Hf3Ir5B2 [P4/mbm] was studied in optB88-vdW, where its electronic DOS in a window of about ±0.4 eV centered on the Fermi energy equals 0.317 states/eV per atom. The (11-20) surface of IrCo2Pt [R-3m] (6.6 Å film) was studied in SevenNet-0 (machine-learned potential), where its surface energy σ equals 2.47 J/m2.